First-principles data

compound & case & method & β angle [°] & V/N$_{cation}$ [Å3] \\
\hline
monoclinic (P21/c) ZrO2 with Al on 3.12% of the cation sites and Cl on 1.56% of the anion sites & stress-free, one quasi-random Zr31AlO63Cl cell & r²SCAN+rVV10 & 99.1 & 35.26 \\
ZrO$_{2}$ in the monoclinic P21/c phase, Al substituting on 6.25% of cation sites and H on 3.12% of anion sites & cell and ions relaxed to zero stress, single Zr$_{30}$Al$_{2}$O$_{62}$H$_{2}$ SQS cell & r²SCAN+rVV10 & 99.6 & 34.71 \\